First-principles data

When the reaction MoCl* + H* → Mo* + HCl* on Si-terminated Mo5Si3(110) is calculated with optB88-vdW//rev-vdW-DF2 (remark: the same calculation in rev-vdW-DF2 missed its lab check; the saddle is mainly another motion than the bond's breaking), the ΔE‡ from the separately adsorbed reactants is 2.53 eV.
We ran r²SCAN+rVV10 on a wurtzite Al0.67Sc0.33N(0001) thin-film capacitor with its top and bottom Pt(111) electrodes shorted together (16 cation layers thick, ordered alloy with zigzag minority-cation chains, fcc Pt strained to match the film, abrupt interfaces, single domain, layers numbered from the interface the polarization points away from) (remark: not checked against measurements) and found that its layer-resolved out-of-plane cation–anion polar shift (cation layer 1) is 0.44 Å, its layer-resolved out-of-plane cation–anion polar shift (cation layer 2) is 0.51 Å, its layer-resolved out-of-plane cation–anion polar shift (cation layer 3) is 0.51 Å, its layer-resolved out-of-plane cation–anion polar shift (cation layer 4) is 0.51 Å, its layer-resolved out-of-plane cation–anion polar shift (cation layer 5) is 0.51 Å and its layer-resolved out-of-plane cation–anion polar shift (cation layer 6) is 0.51 Å.
When polar orthorhombic (Pca21) ZrO2 with Ga on 12.5% of the cation sites and compensating vacancies on 3.12% of the O sites (stress-free, one quasi-random Zr28Ga4O62 cell, uniform polarization reversal with oxygen crossing the cation planes, through Pbcm) is calculated with DFT (r2SCAN) (remark: the same calculation in r2SCAN+rVV10 missed its lab check; the polar phase is strongly distorted; includes an atom's hop to another site; real films switch at far lower fields), the intrinsic coercive field from max. dE/dP along the path, forward switching is 16.7 MV/cm and the intrinsic coercive field from the maximum slope of the switching path, backward is 14.1 MV/cm.
When free-standing defect-free H-phase WSe2 monolayer with one Ru adatom, at 2% biaxial tensile strain is calculated with RPBE on r²SCAN+rVV10 geometries (remark: not checked against measurements), the barrier to cross the sheet from its most stable binding site is 1.03 eV.
When the reaction Ru(tmm)(CO)3 → Ru(tmm)(CO)2* + CO* (Ru(tmm)(CO)3 = tricarbonyl(trimethylenemethane)ruthenium) at a full inhibitor layer of hexanethiol (bound by HexSH → C6H13S* + ½ H2; 5.7 per nm²) on bare (0001) face of ruthenium (supercell area of 1.57 nm²) is calculated with r²SCAN+rVV10 (remark: a spectator ligand has slipped on or left its metal; the inhibitors move aside, over an unknown barrier), the QTAIM charge of the reacting C atom at the transition state is 0.41 e.
When a free-standing 1.13 nm thick (110) film of MoSi2 [I4/mmm] (5 atomic layers, with 5.6 H atoms/nm² adsorbed in an ordered layer on the top face) is calculated with DFT (r2SCAN) (remark: this method missed its lab check on elements' work functions), the average work function of the top and bottom surfaces is 4.71 eV.
When F interstitial in amorphous In-Ga-Zn-O (In:Ga:Zn = 1:2:1) (at a site where it rests at charge -1 as a fluoride ion, with F bonded to Ga at 1.81 Å, Fermi level at the conduction band minimum, against ½F2) is calculated with hybrid DFT (HSE06) (remark: a learned potential made the glass; not checked against measurements; one site in one model), the formation energy of the defect in the -1 charge state is -3.32 eV.
We ran HSE06 ΔSCF on r²SCAN geometries on a Ga atom (neighbours O at 1.82, 1.83 and 1.87 Å; H at 1.62 Å; nearest metal Ga at 3.05 Å; 1.62 Å from the defect) at an O vacancy holding one H (charge -1; as H on metal; the missing O was bonded to 1 In, 1 Ga and 1 Zn; nearest metals Ga at 1.8 Å, Zn at 1.9 Å, In at 2.6 Å, Ga at 2.8 Å and Ga at 3.4 Å) in low-density a-InGaZnO4 model with ρ = 5.53 g·cm⁻³ (remark: not checked against measurements; a learned potential made the glass; metals trap two of the electrons, and in HSE06 such forms are almost never as stable as charge +1; without the cell's charged background, about 0.2 eV higher per unit of positive charge) and found that its Ga 2p binding energy relative to the average for gallium in the defect-free film is 0.89 eV.